## the gas-phase ligand exchange Cu(acac)2 + SiH2Cl2 → Cu(acac)Cl + SiH2ClOC(CH3)(CHC(CH3)(O)), acac: acetylacetonate
transition-state theory with Eckart tunneling on PW6B95-D3(BJ)//ωB97X-D3(BJ) results
remark: not checked against measurements
log10 of the rate constant in cm³ molecule⁻¹ s⁻¹ (100 °C, high-pressure limit): -22.2
log10 of the rate constant in cm³ molecule⁻¹ s⁻¹ (200 °C, high-pressure limit): -20.9
log10 of the rate constant in cm³ molecule⁻¹ s⁻¹ (300 °C, high-pressure limit): -20.0
log10 of the rate constant in cm³ molecule⁻¹ s⁻¹ (400 °C, high-pressure limit): -19.4

## vapor-phase oxidative addition (OA) step IrCl(CO)3 + H2 → IrH2Cl(CO)3
transition-state theory with Eckart tunneling on r2SCAN-D4//ωB97X-D3(BJ) results
remark: the same calculation in ωB97M-V missed its lab check on rates; may be far slower at low pressure
log10 of the rate constant in cm³ molecule⁻¹ s⁻¹ (100 °C, high-pressure limit): -18.7
log10 of the rate constant in cm³ molecule⁻¹ s⁻¹ (200 °C, high-pressure limit): -17.3
log10 of the rate constant in cm³ molecule⁻¹ s⁻¹ (300 °C, high-pressure limit): -16.3
log10 of the rate constant in cm³ molecule⁻¹ s⁻¹ (400 °C, high-pressure limit): -15.6

## the gas-phase reaction Al(CH3)3 + Si(NH2)(OSiH3)3 → Al(CH3)2(NH2) + Si(CH3)(OSiH3)3, second reactant: a molecular model of an amino group on oxide; surface modeled: silicon oxynitride
transition-state theory with Eckart tunneling on PBE0-D3(BJ)//ωB97X-D3(BJ) results
remark: not checked against measurements
log10 of the rate constant in cm³ molecule⁻¹ s⁻¹ (100 °C, high-pressure limit): -20.6
log10 of the rate constant in cm³ molecule⁻¹ s⁻¹ (200 °C, high-pressure limit): -20.0
log10 of the rate constant in cm³ molecule⁻¹ s⁻¹ (300 °C, high-pressure limit): -19.5
log10 of the rate constant in cm³ molecule⁻¹ s⁻¹ (400 °C, high-pressure limit): -19.1

## vapor-phase oxidative addition (OA) step MoCl4 + CH3OH → MoH(CH3O)Cl4
transition-state theory with Eckart tunneling on r2SCAN-D4//ωB97X-D3(BJ) results
remark: the same calculation in ωB97M-V missed its lab check on rates; needs a change of spin, so may be far slower; may be far slower at low pressure; a path in another spin may be far faster
log10 of the rate constant in cm³ molecule⁻¹ s⁻¹ (100 °C, singlet path, high-pressure limit): -36.6
log10 of the rate constant in cm³ molecule⁻¹ s⁻¹ (200 °C, singlet path, high-pressure limit): -31.9
log10 of the rate constant in cm³ molecule⁻¹ s⁻¹ (300 °C, singlet path, high-pressure limit): -28.8
log10 of the rate constant in cm³ molecule⁻¹ s⁻¹ (400 °C, singlet path, high-pressure limit): -26.6

## gas-phase ligand exchange Cu(acac)2 + SiH2Cl2 → CuH(acac) + SiHCl2OC(CH3)(CHC(CH3)(O)), acac: acetylacetonate
transition-state theory with Eckart tunneling on PBE0-D3(BJ)//ωB97X-D3(BJ) results
remark: not checked against measurements
log10 of the rate constant in cm³ molecule⁻¹ s⁻¹ (100 °C, high-pressure limit): -22.2
log10 of the rate constant in cm³ molecule⁻¹ s⁻¹ (200 °C, high-pressure limit): -20.8
log10 of the rate constant in cm³ molecule⁻¹ s⁻¹ (300 °C, high-pressure limit): -19.9
log10 of the rate constant in cm³ molecule⁻¹ s⁻¹ (400 °C, high-pressure limit): -19.3

## gas-phase reaction MoOF4 + SiH(OSiH3)3 → Mo(Si(OSiH3)3)(OH)F4, second reactant: a molecular model of a hydride; surface modeled: silica
transition-state theory with Eckart tunneling on ωB97M-V//ωB97X-D3(BJ) results
remark: not checked against measurements
log10 of the rate constant in cm³ molecule⁻¹ s⁻¹ (100 °C, high-pressure limit): -45.0
log10 of the rate constant in cm³ molecule⁻¹ s⁻¹ (200 °C, high-pressure limit): -38.8
log10 of the rate constant in cm³ molecule⁻¹ s⁻¹ (300 °C, high-pressure limit): -34.6
log10 of the rate constant in cm³ molecule⁻¹ s⁻¹ (400 °C, high-pressure limit): -31.6

## vapor-phase oxidative addition (OA) step Mo(CO)5 + HI → MoHI(CO)5
transition-state theory with Eckart tunneling on PBE0-D3(BJ)//ωB97X-D3(BJ) results
remark: the same calculation in ωB97M-V missed its lab check on rates; in ωB97M-V at 300 °C it's limited by collisions, so only an upper bound; part of the path wasn't followed, so the barrier may be higher; one step's saddle wasn't found in DFT; overstated, as the saddle lies below the reactants; may be far slower at low pressure
log10 of the rate constant in cm³ molecule⁻¹ s⁻¹ (100 °C, high-pressure limit): -9.6
log10 of the rate constant in cm³ molecule⁻¹ s⁻¹ (200 °C, high-pressure limit): -9.6
log10 of the rate constant in cm³ molecule⁻¹ s⁻¹ (300 °C, high-pressure limit): -9.5
log10 of the rate constant in cm³ molecule⁻¹ s⁻¹ (400 °C, high-pressure limit): -9.5

## Co(CH2CHCH2)(CO)3 + BH3 → CoH(CO)3 + BH2CH2CHCH2 (gas-phase ligand exchange)
transition-state theory with Eckart tunneling on ωB97M-V//ωB97X-D3(BJ) results
remark: not checked against measurements
log10 of the rate constant in cm³ molecule⁻¹ s⁻¹ (100 °C, high-pressure limit): -20.4
log10 of the rate constant in cm³ molecule⁻¹ s⁻¹ (200 °C, high-pressure limit): -19.0
log10 of the rate constant in cm³ molecule⁻¹ s⁻¹ (300 °C, high-pressure limit): -18.0
log10 of the rate constant in cm³ molecule⁻¹ s⁻¹ (400 °C, high-pressure limit): -17.2

## gas-phase ligand exchange Ru(acac)2(CO)2 + Si2H6 → RuH(acac)(CO)2 + CH3C(O)CHC(CH3)OSiH2SiH3, acac: acetylacetonate
transition-state theory with Eckart tunneling on r2SCAN-D4//ωB97X-D3(BJ) results
remark: not checked against measurements; part of the path wasn't followed, so the barrier may be higher
log10 of the rate constant in cm³ molecule⁻¹ s⁻¹ (100 °C, high-pressure limit): -31.3
log10 of the rate constant in cm³ molecule⁻¹ s⁻¹ (200 °C, high-pressure limit): -27.7
log10 of the rate constant in cm³ molecule⁻¹ s⁻¹ (300 °C, high-pressure limit): -25.4
log10 of the rate constant in cm³ molecule⁻¹ s⁻¹ (400 °C, high-pressure limit): -23.8

## the gas-phase addition WO2Cl2 + SiH4 → WO(SiH3)(OH)Cl2
transition-state theory with Eckart tunneling on ωB97M-V//ωB97X-D3(BJ) results
remark: not checked against measurements; may be far slower at low pressure
log10 of the rate constant in cm³ molecule⁻¹ s⁻¹ (100 °C, high-pressure limit): -36.0
log10 of the rate constant in cm³ molecule⁻¹ s⁻¹ (200 °C, high-pressure limit): -31.3
log10 of the rate constant in cm³ molecule⁻¹ s⁻¹ (300 °C, high-pressure limit): -28.1
log10 of the rate constant in cm³ molecule⁻¹ s⁻¹ (400 °C, high-pressure limit): -25.8

## gas-phase reaction Ru(cyclo[CHCHCHCHN])(EtCp) + Si(OH)(OSiH3)3 → Ru(EtCp)(OH) + Si(OSiH3)3(cyclo[NCHCHCHCH]), second reactant: a molecular model of a lone silanol; surface modeled: silica
transition-state theory with Eckart tunneling on PW6B95-D3(BJ)//ωB97X-D3(BJ) results
remark: not checked against measurements; in ωB97M-V at 300 °C it's limited by the products' separation, so only an upper bound
log10 of the rate constant in cm³ molecule⁻¹ s⁻¹ (100 °C, high-pressure limit): -39.7
log10 of the rate constant in cm³ molecule⁻¹ s⁻¹ (200 °C, high-pressure limit): -33.2
log10 of the rate constant in cm³ molecule⁻¹ s⁻¹ (300 °C, high-pressure limit): -28.9
log10 of the rate constant in cm³ molecule⁻¹ s⁻¹ (400 °C, high-pressure limit): -26.0

## protolytic elimination of HF from GaF3 + HCl to form GaClF2 in the gas phase
transition-state theory with Eckart tunneling on PBE0-D3(BJ)//ωB97X-D3(BJ) results
remark: the same calculation in ωB97M-V missed its lab check on rates; overstated, as the saddle lies below the reactants
log10 of the rate constant in cm³ molecule⁻¹ s⁻¹ (100 °C, high-pressure limit): -9.4
log10 of the rate constant in cm³ molecule⁻¹ s⁻¹ (200 °C, high-pressure limit): -9.4
log10 of the rate constant in cm³ molecule⁻¹ s⁻¹ (300 °C, high-pressure limit): -9.6
log10 of the rate constant in cm³ molecule⁻¹ s⁻¹ (400 °C, high-pressure limit): -9.9

## gas-phase abstraction Ru(CH2CHCHCH2)(PhEt) + OH → Ru(cyclo[C(CH2CH2)CHCHCHCHCH])(CH2CHCHCH2) + H2O, PhEt: ethylbenzene
transition-state theory with Eckart tunneling on ωB97M-V//ωB97X-D3(BJ) results
remark: not checked against measurements; overstated, as the saddle lies below the reactants
log10 of the rate constant in cm³ molecule⁻¹ s⁻¹ (100 °C, high-pressure limit): -12.2
log10 of the rate constant in cm³ molecule⁻¹ s⁻¹ (200 °C, high-pressure limit): -12.5
log10 of the rate constant in cm³ molecule⁻¹ s⁻¹ (300 °C, high-pressure limit): -12.7
log10 of the rate constant in cm³ molecule⁻¹ s⁻¹ (400 °C, high-pressure limit): -12.7

## gas-phase reaction HfI4 + cyclo[CH2SiH2CH2SiH2] → Hf(CH2SiH2CH2SiH2I)I3, second reactant: a molecular model of a carbosilane ring of two Si; surface modeled: a low-k organosilicate
transition-state theory with Eckart tunneling on r2SCAN-D4//ωB97X-D3(BJ) results
remark: not checked against measurements; another of the model's groups binds in the highest saddle, which may lie too low
log10 of the rate constant in cm³ molecule⁻¹ s⁻¹ (100 °C, high-pressure limit): -29.4
log10 of the rate constant in cm³ molecule⁻¹ s⁻¹ (200 °C, high-pressure limit): -26.4
log10 of the rate constant in cm³ molecule⁻¹ s⁻¹ (300 °C, high-pressure limit): -24.4
log10 of the rate constant in cm³ molecule⁻¹ s⁻¹ (400 °C, high-pressure limit): -23.0

## gas-phase oxygen atom transfer reaction MoCl4 + N2O → MoOCl4 + N2
transition-state theory with Eckart tunneling on PW6B95-D3(BJ)//ωB97X-D3(BJ) results
remark: the same calculation in ωB97M-V missed its lab check on rates; spin-contaminated; needs a change of spin, so may be far slower
log10 of the rate constant in cm³ molecule⁻¹ s⁻¹ (100 °C, singlet path, high-pressure limit): -31.5
log10 of the rate constant in cm³ molecule⁻¹ s⁻¹ (200 °C, singlet path, high-pressure limit): -27.8
log10 of the rate constant in cm³ molecule⁻¹ s⁻¹ (300 °C, singlet path, high-pressure limit): -25.3
log10 of the rate constant in cm³ molecule⁻¹ s⁻¹ (400 °C, singlet path, high-pressure limit): -23.4

## O + SiH(CH3)3 → OH + Si(CH3)3 (abstraction, gas phase)
transition-state theory with Eckart tunneling on r2SCAN-D4//ωB97X-D3(BJ) results
remark: a lower saddle may exist
log10 of the rate constant in cm³ molecule⁻¹ s⁻¹ (100 °C, high-pressure limit): -9.2
log10 of the rate constant in cm³ molecule⁻¹ s⁻¹ (200 °C, high-pressure limit): -9.2
log10 of the rate constant in cm³ molecule⁻¹ s⁻¹ (300 °C, high-pressure limit): -9.2
log10 of the rate constant in cm³ molecule⁻¹ s⁻¹ (400 °C, high-pressure limit): -9.2

## the gas-phase ligand exchange TiBr4 + BCl3 → TiBr3Cl + BBrCl2
transition-state theory with Eckart tunneling on ωB97M-V//ωB97X-D3(BJ) results
remark: not checked against measurements
log10 of the rate constant in cm³ molecule⁻¹ s⁻¹ (100 °C, high-pressure limit): -21.1
log10 of the rate constant in cm³ molecule⁻¹ s⁻¹ (200 °C, high-pressure limit): -19.7
log10 of the rate constant in cm³ molecule⁻¹ s⁻¹ (300 °C, high-pressure limit): -18.7
log10 of the rate constant in cm³ molecule⁻¹ s⁻¹ (400 °C, high-pressure limit): -18.0

## gas-phase reaction HfCpCl3 + Si(NH2)(OSiH3)3 → Hf(NH2)Cl3 + Si(OSiH3)3(cyclo[CHCHCHCHCH]), second reactant: a molecular model of an amino group on oxide; surface modeled: silicon oxynitride
transition-state theory with Eckart tunneling on PBE0-D3(BJ)//ωB97X-D3(BJ) results
remark: not checked against measurements; another of the model's groups binds in the highest saddle, which may lie too low
log10 of the rate constant in cm³ molecule⁻¹ s⁻¹ (100 °C, high-pressure limit): -33.1
log10 of the rate constant in cm³ molecule⁻¹ s⁻¹ (200 °C, high-pressure limit): -30.1
log10 of the rate constant in cm³ molecule⁻¹ s⁻¹ (300 °C, high-pressure limit): -28.0
log10 of the rate constant in cm³ molecule⁻¹ s⁻¹ (400 °C, high-pressure limit): -26.6

## gas-phase oxidative addition of CH3OH to Ir(acac) to form IrH(CH3O)(acac), acac: acetylacetonate
transition-state theory with Eckart tunneling on PBE0-D3(BJ)//ωB97X-D3(BJ) results
remark: the same calculation in ωB97M-V missed its lab check on rates; in ωB97M-V at 300 °C it's limited by collisions, so only an upper bound; overstated, as the saddle lies below the reactants; may be far slower at low pressure
log10 of the rate constant in cm³ molecule⁻¹ s⁻¹ (100 °C, high-pressure limit): -9.4
log10 of the rate constant in cm³ molecule⁻¹ s⁻¹ (200 °C, high-pressure limit): -9.3
log10 of the rate constant in cm³ molecule⁻¹ s⁻¹ (300 °C, high-pressure limit): -9.3
log10 of the rate constant in cm³ molecule⁻¹ s⁻¹ (400 °C, high-pressure limit): -9.5

## gas-phase reaction MoH2Cp2 + SiF(OSiH3)3 → MoHCp2F + SiH(OSiH3)3, second reactant: a molecular model of a fluoride; surface modeled: silica
transition-state theory with Eckart tunneling on PW6B95-D3(BJ)//ωB97X-D3(BJ) results
remark: not checked against measurements
log10 of the rate constant in cm³ molecule⁻¹ s⁻¹ (100 °C, high-pressure limit): -40.2
log10 of the rate constant in cm³ molecule⁻¹ s⁻¹ (200 °C, high-pressure limit): -35.2
log10 of the rate constant in cm³ molecule⁻¹ s⁻¹ (300 °C, high-pressure limit): -31.9
log10 of the rate constant in cm³ molecule⁻¹ s⁻¹ (400 °C, high-pressure limit): -29.6

## MoOCl4 + SiH2Cl2 → MoO(SiHCl2)Cl3 + HCl (silylation, gas phase)
transition-state theory with Eckart tunneling on r2SCAN-D4//ωB97X-D3(BJ) (ωB97X-V for some structures) results
remark: not checked against measurements
log10 of the rate constant in cm³ molecule⁻¹ s⁻¹ (100 °C, high-pressure limit): -31.2
log10 of the rate constant in cm³ molecule⁻¹ s⁻¹ (200 °C, high-pressure limit): -27.7
log10 of the rate constant in cm³ molecule⁻¹ s⁻¹ (300 °C, high-pressure limit): -25.3
log10 of the rate constant in cm³ molecule⁻¹ s⁻¹ (400 °C, high-pressure limit): -23.6

## the gas-phase reaction HfCpCl3 + Si(OH)(NH2)3 → Hf(OSi(NH2)3)CpCl2 + HCl, second reactant: a molecular model of a silanol on nitride; surface modeled: silicon nitride
transition-state theory with Eckart tunneling on ωB97M-V//ωB97X-D3(BJ) results
remark: not checked against measurements; another of the model's groups binds in the highest saddle, which may lie too low; overstated, as the saddle lies below the reactants
log10 of the rate constant in cm³ molecule⁻¹ s⁻¹ (100 °C, high-pressure limit): -13.6
log10 of the rate constant in cm³ molecule⁻¹ s⁻¹ (200 °C, high-pressure limit): -14.5
log10 of the rate constant in cm³ molecule⁻¹ s⁻¹ (300 °C, high-pressure limit): -15.1
log10 of the rate constant in cm³ molecule⁻¹ s⁻¹ (400 °C, high-pressure limit): -15.5

## gas-phase reaction between SiH2Cl2 and NH2 yielding SiHCl2 and NH3 by abstraction
transition-state theory with Eckart tunneling on r2SCAN-D4//ωB97X-D3(BJ) results
log10 of the rate constant in cm³ molecule⁻¹ s⁻¹ (100 °C, high-pressure limit): -12.5
log10 of the rate constant in cm³ molecule⁻¹ s⁻¹ (200 °C, high-pressure limit): -12.5
log10 of the rate constant in cm³ molecule⁻¹ s⁻¹ (300 °C, high-pressure limit): -12.5
log10 of the rate constant in cm³ molecule⁻¹ s⁻¹ (400 °C, high-pressure limit): -12.4

## gas-phase reaction H2O + cyclo[CH2SiH2CH2SiH2] → CH3SiH2CH2SiH2OH, second reactant: a molecular model of a carbosilane ring of two Si; surface modeled: a low-k organosilicate
transition-state theory with Eckart tunneling on PBE0-D3(BJ)//ωB97X-D3(BJ) results
remark: not checked against measurements
log10 of the rate constant in cm³ molecule⁻¹ s⁻¹ (100 °C, high-pressure limit): -30.6
log10 of the rate constant in cm³ molecule⁻¹ s⁻¹ (200 °C, high-pressure limit): -26.9
log10 of the rate constant in cm³ molecule⁻¹ s⁻¹ (300 °C, high-pressure limit): -24.5
log10 of the rate constant in cm³ molecule⁻¹ s⁻¹ (400 °C, high-pressure limit): -22.7

## gas-phase reaction SiCl(CH3)3 + Si(OCH3)(OSiH3)3 → Si(CH3)3(OSi(OSiH3)3) + CH3Cl, second reactant: a molecular model of a methoxy group; surface modeled: silica
transition-state theory with Eckart tunneling on PW6B95-D3(BJ)//ωB97X-D3(BJ) results
remark: not checked against measurements; one step's saddle wasn't found in DFT
log10 of the rate constant in cm³ molecule⁻¹ s⁻¹ (100 °C, high-pressure limit): -47.3
log10 of the rate constant in cm³ molecule⁻¹ s⁻¹ (200 °C, high-pressure limit): -40.7
log10 of the rate constant in cm³ molecule⁻¹ s⁻¹ (300 °C, high-pressure limit): -36.4
log10 of the rate constant in cm³ molecule⁻¹ s⁻¹ (400 °C, high-pressure limit): -33.3

## gas-phase reaction HF + Si(OCH3)(OSiH3)3 → CH3OH + SiF(OSiH3)3, second reactant: a molecular model of a methoxy group; surface modeled: silica
transition-state theory with Eckart tunneling on r2SCAN-D4//ωB97X-D3(BJ) results
remark: not checked against measurements
log10 of the rate constant in cm³ molecule⁻¹ s⁻¹ (100 °C, high-pressure limit): -21.2
log10 of the rate constant in cm³ molecule⁻¹ s⁻¹ (200 °C, high-pressure limit): -19.7
log10 of the rate constant in cm³ molecule⁻¹ s⁻¹ (300 °C, high-pressure limit): -18.8
log10 of the rate constant in cm³ molecule⁻¹ s⁻¹ (400 °C, high-pressure limit): -18.0

## formation of WO(OH)2Cl2 from WO2Cl2 and H2O via gas-phase addition
transition-state theory with Eckart tunneling on ωB97M-V//ωB97X-D3(BJ) results
remark: not checked against measurements; may be far slower at low pressure
log10 of the rate constant in cm³ molecule⁻¹ s⁻¹ (100 °C, high-pressure limit): -20.1
log10 of the rate constant in cm³ molecule⁻¹ s⁻¹ (200 °C, high-pressure limit): -18.9
log10 of the rate constant in cm³ molecule⁻¹ s⁻¹ (300 °C, high-pressure limit): -18.0
log10 of the rate constant in cm³ molecule⁻¹ s⁻¹ (400 °C, high-pressure limit): -17.3

## Rh(CH2CHCH2)(CO)2 + BH3 → RhH(CO)2 + BH2CH2CHCH2 (gas-phase ligand exchange)
transition-state theory with Eckart tunneling on r2SCAN-D4//ωB97X-D3(BJ) results
remark: not checked against measurements; in ωB97M-V at 300 °C it's limited by the products' separation, so only an upper bound; overstated, as the saddle lies below the reactants
log10 of the rate constant in cm³ molecule⁻¹ s⁻¹ (100 °C, high-pressure limit): -21.0
log10 of the rate constant in cm³ molecule⁻¹ s⁻¹ (200 °C, high-pressure limit): -17.9
log10 of the rate constant in cm³ molecule⁻¹ s⁻¹ (300 °C, high-pressure limit): -15.9
log10 of the rate constant in cm³ molecule⁻¹ s⁻¹ (400 °C, high-pressure limit): -14.5

## the gas-phase addition MoO2Br2 + HCl → MoO(OH)Br2Cl
transition-state theory with Eckart tunneling on CCSD(T)//ωB97X-D3(BJ) results
remark: not checked against measurements; part of the path wasn't followed, so the barrier may be higher; may be far slower at low pressure; its basis overbinds saddles with such heavy atoms, so the barrier is probably too low
log10 of the rate constant in cm³ molecule⁻¹ s⁻¹ (100 °C, high-pressure limit): -23.4
log10 of the rate constant in cm³ molecule⁻¹ s⁻¹ (200 °C, high-pressure limit): -21.3
log10 of the rate constant in cm³ molecule⁻¹ s⁻¹ (300 °C, high-pressure limit): -19.9
log10 of the rate constant in cm³ molecule⁻¹ s⁻¹ (400 °C, high-pressure limit): -18.9

## the gas-phase ligand exchange Cu(P(CH3)3)(acac) + AlH3 → CuH(P(CH3)3) + AlH2(acac), acac: acetylacetonate
transition-state theory with Eckart tunneling on PW6B95-D3(BJ)//ωB97X-D3(BJ) results
remark: not checked against measurements; in ωB97M-V at 300 °C it's limited by collisions, so only an upper bound; overstated, as the saddle lies below the reactants
log10 of the rate constant in cm³ molecule⁻¹ s⁻¹ (100 °C, high-pressure limit): -9.4
log10 of the rate constant in cm³ molecule⁻¹ s⁻¹ (200 °C, high-pressure limit): -9.3
log10 of the rate constant in cm³ molecule⁻¹ s⁻¹ (300 °C, high-pressure limit): -9.3
log10 of the rate constant in cm³ molecule⁻¹ s⁻¹ (400 °C, high-pressure limit): -9.2

## gas-phase insertion Pt(MeCp)(CH3)3 + SiCl2 → Pt(SiCl2CH3)(MeCp)(CH3)2
transition-state theory with Eckart tunneling on PBE0-D3(BJ)//ωB97X-D3(BJ) results
remark: the same calculation in ωB97M-V missed its lab check on rates; may be far slower at low pressure
log10 of the rate constant in cm³ molecule⁻¹ s⁻¹ (100 °C, high-pressure limit): -27.0
log10 of the rate constant in cm³ molecule⁻¹ s⁻¹ (200 °C, high-pressure limit): -24.7
log10 of the rate constant in cm³ molecule⁻¹ s⁻¹ (300 °C, high-pressure limit): -23.2
log10 of the rate constant in cm³ molecule⁻¹ s⁻¹ (400 °C, high-pressure limit): -22.1

## bimolecular gas-phase insertion step SiCl2 + SiCl(CH3)3 → CH3Si(CH3)2SiCl3
transition-state theory with Eckart tunneling on PW6B95-D3(BJ)//ωB97X-D3(BJ) results
remark: the same calculation in ωB97M-V missed its lab check on rates; may be far slower at low pressure
log10 of the rate constant in cm³ molecule⁻¹ s⁻¹ (100 °C, high-pressure limit): -21.3
log10 of the rate constant in cm³ molecule⁻¹ s⁻¹ (200 °C, high-pressure limit): -20.0
log10 of the rate constant in cm³ molecule⁻¹ s⁻¹ (300 °C, high-pressure limit): -19.2
log10 of the rate constant in cm³ molecule⁻¹ s⁻¹ (400 °C, high-pressure limit): -18.5